DFT results

Q: What does DFT (r2SCAN) give for NbPd3V2 [P4/mmm]?
A: The resistivity from phonons at 300 K (in the basal plane) is 22.85 μΩ cm, the resistivity from phonons at 300 K (along c) is 20.87 μΩ cm, the electron-phonon coupling constant λ is 0.598 and the electrons' mean free path at 300 K is 4.155 nm.

Task: estimate the DFT (r2SCAN) result for AlF6Rh [R-3].
Answer: electron effective mass 4.84 electron masses